1. Y2Fe2Rh3B4 [Fmmm]: DFT (r2SCAN) ⟨V$_{Bader}$⟩(Y) 14.8 Å3, ⟨V$_{Bader}$⟩(Fe) 12.3 Å3, ⟨V$_{Bader}$⟩(Rh) 17.7 Å3, ⟨V$_{Bader}$⟩(B) 9.5 Å3
2. CsTbCdSe$_{3}$ [#63]: r2SCAN+rVV10 ⟨V$_{Bader}$⟩(Cs) 37.9 Å3, ⟨V$_{Bader}$⟩(Tb) 17.0 Å3, ⟨V$_{Bader}$⟩(Cd) 19.9 Å3, ⟨V$_{Bader}$⟩(Se) 37.3 Å3
3. Sc$_{5}$Mg$_{2}$Rh$_{2}$Pd [#127]: DFT (r2SCAN) ⟨V$_{Bader}$⟩(Sc) 13.4 Å3, ⟨V$_{Bader}$⟩(Mg) 16.3 Å3, ⟨V$_{Bader}$⟩(Rh) 36.4 Å3, ⟨V$_{Bader}$⟩(Pd) 32.9 Å3
4. InSnF$_{4}$ [#2]: DFT (r2SCAN) ⟨V$_{Bader}$⟩(In) 30.9 Å3, ⟨V$_{Bader}$⟩(Sn) 14.9 Å3, ⟨V$_{Bader}$⟩(F) 16.1 Å3
5. BTe [#166]: r2SCAN+rVV10 ⟨V$_{Bader}$⟩(B) 9.8 Å3, ⟨V$_{Bader}$⟩(Te) 31.7 Å3
6. LaPtGa$_{4}$ [#63]: DFT (r2SCAN) ⟨V$_{Bader}$⟩(La) 21.6 Å3, ⟨V$_{Bader}$⟩(Pt) 23.2 Å3, ⟨V$_{Bader}$⟩(Ga) 17.9 Å3
7. CuAg$_{4}$Au$_{4}$ [#139]: DFT (r2SCAN) ⟨V$_{Bader}$⟩(Cu) 12.1 Å3, ⟨V$_{Bader}$⟩(Ag) 15.9 Å3, ⟨V$_{Bader}$⟩(Au) 18.8 Å3
8. Li$_{4}$DyEr$_{3}$S$_{8}$ [#166]: DFT (r2SCAN) ⟨V$_{Bader}$⟩(Li) 3.9 Å3, ⟨V$_{Bader}$⟩(Dy) 15.2 Å3, ⟨V$_{Bader}$⟩(Er) 14.4 Å3, ⟨V$_{Bader}$⟩(S) 30.8 Å3
9. CaIrAl$_{2}$ [#63]: DFT (r2SCAN) ⟨V$_{Bader}$⟩(Ca) 14.4 Å3, ⟨V$_{Bader}$⟩(Ir) 40.9 Å3, ⟨V$_{Bader}$⟩(Al) 12.6 Å3
10. RuPt$_{8}$ [#139]: DFT (r2SCAN) ⟨V$_{Bader}$⟩(Ru) 12.9 Å3, ⟨V$_{Bader}$⟩(Pt) 15.6 Å3
11. TlSnSbBr$_{6}$ [#102]: r2SCAN+rVV10 ⟨V$_{Bader}$⟩(Tl) 31.7 Å3, ⟨V$_{Bader}$⟩(Sn) 23.4 Å3, ⟨V$_{Bader}$⟩(Sb) 20.7 Å3, ⟨V$_{Bader}$⟩(Br) 40.3 Å3
12. AgMg$_{3}$S$_{4}$ [#221]: DFT (r2SCAN) ⟨V$_{Bader}$⟩(Ag) 16.0 Å3, ⟨V$_{Bader}$⟩(Mg) 5.7 Å3, ⟨V$_{Bader}$⟩(S) 27.3 Å3
13. Ta3Al [Pm-3n]: DFT (r2SCAN) ⟨V$_{Bader}$⟩(Ta) 18.6 Å3, ⟨V$_{Bader}$⟩(Al) 13.6 Å3
14. Mg14ZrBi [Amm2]: DFT (r2SCAN) ⟨V$_{Bader}$⟩(Mg) 18.3 Å3, ⟨V$_{Bader}$⟩(Zr) 60.7 Å3, ⟨V$_{Bader}$⟩(Bi) 47.1 Å3
15. Ba$_{3}$In$_{4}$Al$_{2}$ [#12]: DFT (r2SCAN) ⟨V$_{Bader}$⟩(Ba) 31.7 Å3, ⟨V$_{Bader}$⟩(In) 40.6 Å3, ⟨V$_{Bader}$⟩(Al) 27.0 Å3
16. Ni$_{2}$PdZn$_{8}$ [#65]: DFT (r2SCAN) ⟨V$_{Bader}$⟩(Ni) 13.2 Å3, ⟨V$_{Bader}$⟩(Pd) 18.0 Å3, ⟨V$_{Bader}$⟩(Zn) 13.3 Å3